Calculated properties

AuSb [R-3m], (11-20) surface, 4.1 Å film
functional: r²SCAN
work function φ: 4.65 eV